First-principles data

Formula	Space group	Functional	Remark	Mean Mn-site bond distance (CN = 12) [angstrom]
Mn$_{2}$Pt$_{3}$Ni$_{3}$	Cm, #8	DFT-r2SCAN	not the ground state	2.630